CdBeTe2 [Pna2_1, #33] was studied in r2SCAN+rVV10, where its root-mean-square displacement of Cd along one axis at 0 K equals 0.046 Å, its root-mean-square displacement of Be along one axis at 0 K equals 0.072 Å and its root-mean-square displacement of Te along one axis at 0 K equals 0.039 Å.
Within r2SCAN, CsCdP3O9 [Pnma, #62] is found to have a root-mean-square displacement of Cs along one axis at 0 K of 0.048 Å, a root-mean-square displacement of Cd along one axis at 0 K of 0.039 Å, a root-mean-square displacement of P along one axis at 0 K of 0.045 Å and a root-mean-square displacement of O along one axis at 0 K of 0.066 Å.
Ba2Co(AsO4)2 [P-1, #2] was studied in r2SCAN+U, where its root-mean-square displacement of Ba along one axis at 0 K equals 0.039 Å, its root-mean-square displacement of Co along one axis at 0 K equals 0.044 Å, its root-mean-square displacement of As along one axis at 0 K equals 0.037 Å and its root-mean-square displacement of O along one axis at 0 K equals 0.063 Å.
Within r2SCAN+U, Sr3Fe2O4Cl2 [I4/mmm, #139] is found to have a root-mean-square displacement of Sr along one axis at 0 K of 0.041 Å, a root-mean-square displacement of Fe along one axis at 0 K of 0.041 Å, a root-mean-square displacement of O along one axis at 0 K of 0.061 Å and a root-mean-square displacement of Cl along one axis at 0 K of 0.058 Å.
UCo2P2 [P4/nmm] was studied in r2SCAN, where its root-mean-square displacement of U along one axis at 0 K equals 0.027 Å, its root-mean-square displacement of Co along one axis at 0 K equals 0.038 Å and its root-mean-square displacement of P along one axis at 0 K equals 0.044 Å.
strontium metaborate (SrB2O4) [Pbcn, #60] was studied in r2SCAN, where its root-mean-square displacement of Sr along one axis at 0 K equals 0.040 Å, its root-mean-square displacement of B along one axis at 0 K equals 0.056 Å and its root-mean-square displacement of O along one axis at 0 K equals 0.063 Å.
Within r2SCAN, Nb3Bi [Pm-3n] is found to have a root-mean-square displacement of Nb along one axis at 0 K of 0.034 Å and a root-mean-square displacement of Bi along one axis at 0 K of 0.029 Å.
Within r2SCAN, In2BP3O12 [P63/m] is found to have a root-mean-square displacement of In along one axis at 0 K of 0.035 Å, a root-mean-square displacement of B along one axis at 0 K of 0.052 Å, a root-mean-square displacement of P along one axis at 0 K of 0.040 Å and a root-mean-square displacement of O along one axis at 0 K of 0.060 Å.
Within r2SCAN, KCa12Si4O18(SO4)2F [R-3m] is found to have a root-mean-square displacement of K along one axis at 0 K of 0.069 Å, a root-mean-square displacement of Ca along one axis at 0 K of 0.047 Å, a root-mean-square displacement of Si along one axis at 0 K of 0.041 Å, a root-mean-square displacement of S along one axis at 0 K of 0.043 Å, a root-mean-square displacement of O along one axis at 0 K of 0.060 Å and a root-mean-square displacement of F along one axis at 0 K of 0.054 Å.
Mg3MnN4 [Pmn21] was studied in r2SCAN, where its root-mean-square displacement of Mg along one axis at 0 K equals 0.053 Å, its root-mean-square displacement of Mn along one axis at 0 K equals 0.035 Å and its root-mean-square displacement of N along one axis at 0 K equals 0.055 Å.
terbium indate (TbInO3) [P6_3cm, #185] was studied in r2SCAN, where its root-mean-square displacement of Tb along one axis at 0 K equals 0.030 Å, its root-mean-square displacement of In along one axis at 0 K equals 0.032 Å and its root-mean-square displacement of O along one axis at 0 K equals 0.054 Å.
Cs2Te2 [Pbam, #55] was studied in r2SCAN+rVV10, where its root-mean-square displacement of Cs along one axis at 0 K equals 0.050 Å and its root-mean-square displacement of Te along one axis at 0 K equals 0.048 Å.
Within r2SCAN, La2MgO2Se2 [P-4m2] is found to have a root-mean-square displacement of La along one axis at 0 K of 0.033 Å, a root-mean-square displacement of Mg along one axis at 0 K of 0.059 Å, a root-mean-square displacement of O along one axis at 0 K of 0.056 Å and a root-mean-square displacement of Se along one axis at 0 K of 0.045 Å.
monoclinic bismuth chromite was studied in r2SCAN+U, where its root-mean-square displacement of Bi along one axis at 0 K equals 0.031 Å, its root-mean-square displacement of Cr along one axis at 0 K equals 0.035 Å and its root-mean-square displacement of O along one axis at 0 K equals 0.057 Å.
Within r2SCAN+U, ErCrTeO6 [P-31c, #163] is found to have a root-mean-square displacement of Er along one axis at 0 K of 0.030 Å, a root-mean-square displacement of Cr along one axis at 0 K of 0.036 Å, a root-mean-square displacement of Te along one axis at 0 K of 0.027 Å and a root-mean-square displacement of O along one axis at 0 K of 0.053 Å.
Within r2SCAN, scheelite-type strontium molybdate(VI) is found to have a root-mean-square displacement of Sr along one axis at 0 K of 0.040 Å, a root-mean-square displacement of Mo along one axis at 0 K of 0.036 Å and a root-mean-square displacement of O along one axis at 0 K of 0.062 Å.